Computed values

- Pu2ZnGa3 (R-3m): DFT-LDA density of states within about 0.4 eV of the Fermi energy 1.696 states/eV per atom, degree of spin polarisation around E_F 74.03 %, largest local magnetic moment (spin contribution) 4.846 μ_B
- Sc₄CoRh₅Sn₄ (Pm): r²SCAN density of states within about 0.4 eV of the Fermi energy 0.440 states/eV per atom, ΔE_mix vs. R3m Sc₂Rh₃Sn₂ and R3m Sc₂Co₃Sn₂ 6.461 meV atom⁻¹
- Au₃In₂Sb (Cmcm): HSE density of states within about 0.4 eV of the Fermi energy 0.308 states/eV per atom
- FeCo₆Pd₂ (C2/m): GGA-PBEsol density of states within about 0.4 eV of the Fermi energy 0.981 states/eV per atom, degree of spin polarisation around E_F -60.07 %, largest local magnetic moment (spin contribution) 2.697 μ_B
- Mg₅Sc₆Al (Cmmm), neutral Sc monovacancy (next to 1 Al, 7 Mg and 6 Sc), 36 atoms/cell: r2SCAN+rVV10 density of states within about 0.4 eV of the Fermi energy 0.919 states/eV per atom
- B₆N₃P₂As (P3m1), neutral N-on-P antisite defect (site 2 of 2), 48 atoms/cell: r2SCAN+SOC density of states within about 0.4 eV of the Fermi energy 0.034 states/eV per atom
- W₃Au (Pm3̄n): HSE density of states within about 0.4 eV of the Fermi energy 0.530 states/eV per atom
- L12 PtNi₃, Li-for-Pt substitution, 1 out of 8: GGA-PBEsol density of states within about 0.4 eV of the Fermi energy 1.463 states/eV per atom, degree of spin polarisation around E_F -50.62 %, M_tot per cell 17.77 μ_B, largest local magnetic moment (spin contribution) 0.680 μ_B
- LaZnAl (Pnma), neutral Al-on-Zn antisite defect, 24 atoms/cell: GGA-PBEsol density of states within about 0.4 eV of the Fermi energy 0.615 states/eV per atom
- TaMoS₄ (R3m): r2SCAN+D3(BJ)-ATM+SOC density of states within about 0.4 eV of the Fermi energy 0.321 states/eV per atom
- Pd9AgBi2 (P4/mmm): GGA-PBEsol density of states within about 0.4 eV of the Fermi energy 0.649 states/eV per atom
- Ge5Si9C2 (Pmm2), neutral Si vacancy (site 6 of 6), 32-atom cell: GGA-PBEsol density of states within about 0.4 eV of the Fermi energy 0.198 states/eV per atom
- Ca₂IrInN (P4/mmm), Rh-for-Ir substitution, 1 out of 6: r2SCAN+rVV10 density of states within about 0.4 eV of the Fermi energy 0.427 states/eV per atom
- CrPd₁₄Ag (P4/mmm), Ni-for-Pd substitution (site 1 of 5), 1 out of 28: GGA-PBEsol density of states within about 0.4 eV of the Fermi energy 1.383 states/eV per atom, degree of spin polarisation around E_F 11.18 %, largest local magnetic moment (spin contribution) 2.742 μ_B
- Fe₃Co₄NiB₄ (Cmm2), neutral Ni-on-Co antisite defect (next to 4 B, 3 Co, 5 Fe and 3 Ni), 36 atoms/cell: TM density of states within about 0.4 eV of the Fermi energy 0.732 states/eV per atom, degree of spin polarisation around E_F -40.19 %, M_tot per cell 32.94 μ_B, largest local magnetic moment (spin contribution) 2.241 μ_B
- Mn4FeNi15 (P4/mmm): GGA-PBEsol density of states within about 0.4 eV of the Fermi energy 1.009 states/eV per atom, degree of spin polarisation around E_F 6.02 %, polycrystalline shear modulus in the Voigt-Reuss-Hill approximation 110.2 GPa, Hill-averaged Young's modulus 281.3 GPa, elastic constant C11 299.1 GPa, elastic constant C12 166.4 GPa